* RhY$_{4}$Se$_{2}$S [#10]: r2SCAN ΔE$_{f}$ -1.8 eV/atom
* Ni$_{2}$Ca$_{3}$P$_{3}$ [#63]: r2SCAN ΔE$_{f}$ -1.0 eV/atom